NaAuO2 (space group Cmcm), (100) surface, 5.4 Å film | HISS | valence band maximum below the vacuum level: 6.0 eV
tetragonal Ga$_{2}$SiS (space group I-42d), (110) facet, 7.8 Å thick | HISS | valence band maximum below the vacuum level: 5.8 eV